DFT results

Within HSE, Ti3GeO8 (Cmmm) is found to have a calculated least direct gap of 3.14 eV and a calculated band gap with spin-orbit coupling of 3.14 eV.
wurtsalt ZnZrN2 (P3m1) was studied in DD-r2SCANH with spin-orbit coupling, where its calculated band gap equals 3.32 eV.
Fe3Ni2 (P4/mmm) was studied in r²SCAN, where its share of the positive part of the expansion at 300 K that modes with a negative Grüneisen parameter cancel, by r2SCAN equals 0.00 %, its mean linear thermal expansion at 300 K in the full quasi-harmonic approximation by r2SCAN equals 13.9 10⁻⁶/K and its mismatch between 21 × 10⁻⁶/K and the mean linear thermal expansion at 300 K by r2SCAN equals 8.1 10⁻⁶/K.
olivine-type Ca2SiSe4 was studied in r²SCAN, where its volume equals 28.3 Å³ per atom.
LaPd2GeSb (P4/nmm) was studied in r2SCAN+rVV10, where its density equals 8.64 g/cm³, its energy above competing phases equals 89 meV/atom, its cohesive energy equals 4.87 eV/atom and its states at Fermi level equals 0.52 per eV per atom.
Within r²SCAN, ZrSn2 (Fddd) is found to have a formation energy of -0.43 eV per atom.
Within r2SCAN+rVV10, MgAl2Te4 (100) (I-4) is found to have a surface energy of 0.57 J/m².
Within r²SCAN, Mn6ZnGeN2 (P4/mmm) is found to have a shear modulus of 64 GPa and a Young's modulus of 161 GPa.
Within DD-r2SCANH with spin-orbit coupling, AgHg2AlS4 (I-42m) is found to have a calculated band gap of 1.77 eV.
Na3TeF (211) (Pm-3m) was studied in r²SCAN, where its surface energy equals 0.48 J/m².
GdCuO2 (R-3m) was studied in HSE, where its calculated least direct gap equals 3.99 eV.
WMn2Ni9 (P4/mmm) was studied in r²SCAN, where its bulk modulus equals 208 GPa.
Within isotropic Eliashberg theory in r2SCAN, SrCaSi4 (I-4m2) (spin-orbit: if heavy) is found to have a superconducting temperature by isotropic Eliashberg theory of 0.3 K.
Within r2SCAN+U, with HSE06's ε∞, Mn5V4O12 (C2/c) is found to have a highest vibration at Γ, with the longitudinal shift of 715 cm⁻¹ and a static birefringence of 0.439.
CaCuF4 (I4/mcm) was studied in HSE, where its highest vibration at Γ, without the longitudinal shift, in HSE06 equals 504 cm⁻¹, its strength of the strongest infrared line in HSE06 equals 279 km/mol per formula unit, its strength per volume of all the infrared lines in HSE06 equals 18.59 km/mol per Å³ and its share of the strongest infrared line in the strength of all, in HSE06 equals 20 %.
Within HSE, Mg3Ga2S6 (R3) is found to have a net magnetic moment of 0.00 μB per atom.